Computed values

## L12 hafnium trialuminide
DFT (r2SCAN) results
magnetic moment: 0.00 μB per atom

## antiperovskite La3SnN
DFT (r2SCAN) results
magnetic moment: 0.00 μB per atom

## elpasolite Cs2NaLuCl6 [Fm-3m]
DFT (PBEsol) results
magnetic moment: 0.00 μB per atom

## RhBe3 [P63/mmc, hexagonal]
DFT (r2SCAN) results
magnetic moment: 0.00 μB per atom

## Ba2SbCl [R-3m]
r²SCAN+rVV10 results
magnetic moment: 0.00 μB per atom

## zirconium tin carbide MAX phase [P63/mmc, hexagonal]
DFT (r2SCAN) results
magnetic moment: 0.00 μB per atom

## OsBi2 [Pnnm, orthorhombic]
hybrid DFT (HSE06) results
magnetic moment: 0.00 μB per atom

## ZnSnF6 [Fm-3m]
DFT (PBEsol) results
magnetic moment: 0.00 μB per atom

## Re3Ni [P63/mmc, hexagonal]
DFT (r2SCAN) results
magnetic moment: 0.00 μB per atom

## Na4BeP2 [R-3m, rhombohedral]
r²SCAN+rVV10 results
magnetic moment: 0.00 μB per atom

## SrZnIn3 [I4mm, tetragonal]
DFT (r2SCAN) results
magnetic moment: 0.00 μB per atom

## Ta4FeSi [P4/mcc, tetragonal]
DFT (r2SCAN) results
magnetic moment: 0.00 μB per atom